DFT results

In2Ga3As3Sb2 in #8, neutral As-site vacancy (site 3 of 3), relative to the pure elements, supercell of 30 atoms; GGA-PBEsol; energy of formation: 1.63 eV
NbW2MoSe8 in Pmm2, neutral Se vacancy (next to 2 Nb and 1 W), 24-atom cell, from the pure elements; PET-OMat-S (machine-learned potential) (remark: doubtful: it includes the strain energy of another functional's geometry); energy of formation: 2.61 eV
Li3Ag in #225, neutral Li-site vacancy (next to 8 Li), supercell of 32 atoms, under silver-rich conditions; LDA; energy of formation: 0.35 eV
ordered W0.5Mo0.5Se2 in #187, neutral Se-site vacancy (next to 3 Mo), biaxially strained by -1.6% in the (0001) plane, supercell of 24 atoms, pure-element chemical potentials; MACE-MPA-0+D3(BJ) (machine-learned potential); energy of formation: 2.73 eV
Y5Pb3 in #193, neutral Pb-site vacancy, supercell of 32 atoms, under lead-rich conditions; GGA-PBEsol; energy of formation: 3.30 eV
InLiO in P4/mmm, neutral In-on-Li antisite, under -1.5% of biaxial strain in the (001) plane (on the ordered crystal's own axes), 24-atom cell, from the pure elements; GGA-PBEsol; energy of formation: 1.51 eV
SnGe3Si2N8 in #6, neutral N-site vacancy (site 3 of 8), relative to the pure elements, supercell of 42 atoms; LDA (remark: doubtful: it includes the strain energy of another functional's geometry); energy of formation: 4.67 eV
α-quartz silicon(IV) oxide, neutral Li in an interstitial position, supercell of 27 atoms, under oxygen-rich conditions; MACE-MPA-0 (machine-learned potential); energy of formation: -0.75 eV
Li4MgHg2Ge in R3m, neutral Li-on-Hg antisite (14-fold site), 32-atom cell, from the pure elements; SevenNet-0 (machine-learned potential); energy of formation: -0.11 eV
Cs2MnTe2 in #15, neutral H in an interstitial position, relative to the pure elements, supercell of 30 atoms; GGA-PBE; energy of formation: 0.78 eV
ordered Sn0.2Si0.8C in #160, neutral C-site vacancy (site 1 of 5), relative to the pure elements, supercell of 40 atoms; LDA; energy of formation: 3.62 eV
Mg2ZnPAs in #156, neutral As antisite on the Zn site, relative to the pure elements, supercell of 30 atoms; GGA-PBE; energy of formation: 2.10 eV
ordered Hg0.8Zn0.2Te in #8, neutral Te-site vacancy (site 4 of 5), relative to the pure elements, supercell of 30 atoms; GGA-PBEsol (remark: doubtful); energy of formation: 1.94 eV
ZrMoSe2Te2 in Pm, neutral Se vacancy (site 2 of 2), 24-atom cell, from the pure elements; PET-MAD-S 1.6 (machine-learned potential) (remark: doubtful: it includes the strain energy of another functional's geometry); energy of formation: 2.98 eV
SbBN2 in #164, neutral B-site vacancy, relative to the pure elements, supercell of 32 atoms; LDA (remark: doubtful: it includes the strain energy of another functional's geometry); energy of formation: 5.49 eV
wurtzite boron monophosphide, neutral B-site vacancy, supercell of 36 atoms, under boron-rich conditions; LDA; energy of formation: 3.71 eV
tantalum disilicide in #153, neutral Si-site vacancy (site 1 of 2), supercell of 27 atoms, under silicon-rich conditions; r²SCAN; energy of formation: 2.11 eV
WMoGeSi3 in #38, neutral W antisite on the Ge site, relative to the pure elements, supercell of 36 atoms; PET-OMat-S (machine-learned potential); energy of formation: 2.02 eV
ordered Ge0.25Si0.75 in #51, neutral Ge-site vacancy, supercell of 32 atoms, under silicon-rich conditions; PET-OMAD-S (machine-learned potential); energy of formation: 3.21 eV
boron nitride in #187, neutral B-site vacancy (site 2 of 2), supercell of 36 atoms, under boron-rich conditions; r²SCAN (remark: doubtful: it includes the strain energy of another functional's geometry); energy of formation: 10.44 eV
Al3PAsSb in #156, neutral Al-site vacancy (next to 3 As and 1 Sb), relative to the pure elements, supercell of 24 atoms; GGA-PBEsol; energy of formation: 2.93 eV
In3P2As in #156, neutral In-site vacancy (site 6 of 6), relative to the pure elements, supercell of 36 atoms; PBE+D3(BJ) (remark: doubtful: it includes the strain energy of another functional's geometry); energy of formation: 3.49 eV
Ba3TiMoO8 in #160, neutral Ba-site vacancy (10-fold site), relative to the pure elements, supercell of 26 atoms; GGA-PBE (remark: doubtful: it includes the strain energy of another functional's geometry); energy of formation: 8.96 eV
YFe4Al8 in #139, neutral Fe antisite on the Al site (14-fold site), relative to the pure elements, supercell of 26 atoms; GGA-PBE (remark: doubtful: it includes the strain energy of another functional's geometry); energy of formation: 0.78 eV
HfZr4CN4 in #12, neutral Zr-site vacancy (next to 6 N), relative to the pure elements, supercell of 30 atoms; LDA; energy of formation: 3.91 eV
WSTe in #187, neutral W-site vacancy (next to 6 Te), biaxially strained by -1.2% in the (0001) plane, supercell of 24 atoms, pure-element chemical potentials; LDA (remark: doubtful: it includes the strain energy of another functional's geometry); energy of formation: 2.09 eV
thortveitite-type manganese(II) pyrovanadate, neutral vanadium-site vacancy, relative to the pure elements, supercell of 33 atoms; RPBE (remark: not the ground state; doubtful: it includes the strain energy of another functional's geometry); energy of formation: 6.79 eV
Ti2CO in #166, neutral N in an interstitial position, relative to the pure elements, supercell of 28 atoms; GGA-PBEsol; energy of formation: 1.51 eV
Nb3AlC2 in #194, neutral Nb-site vacancy (3-fold site), relative to the pure elements, supercell of 48 atoms; GGA-PBEsol; energy of formation: 4.07 eV
Mg2AgCuSb2 in #160, neutral Sb antisite on the Ag site, relative to the pure elements, supercell of 24 atoms; GGA-PBE; energy of formation: 2.06 eV
PbGe3 in #115, neutral Ge-site vacancy (next to 4 Ge), supercell of 32 atoms, under germanium-rich conditions; GGA-PBE; energy of formation: 1.46 eV
B1 zirconium(III) nitride, neutral Zr-site vacancy, supercell of 32 atoms, under zirconium-rich conditions; PET-OMat-S (machine-learned potential); energy of formation: 3.02 eV